Crystal, Theory, Energy from the start [eV]
"Si: silicon with 2 C and 1 O added, and 1 Si removed, structure c982c6", PBEsol, -0.45